DFT results

Within DD-r2SCANH, C3H5N3O4 (Cc) is found to have a calculated band gap of 7.31 eV. Within r2SCAN meta-GGA, Zn4CdSeTe4 (Cm) (+2.4% shear deformation between [0001] and [1-100]) is found to have a mean distance to the nearest neighbour of 2.610 Å, a shortest distance from Zn to its first shell of neighbours of 2.458 Å and a longest distance from Zn to its first shell of neighbours of 2.656 Å.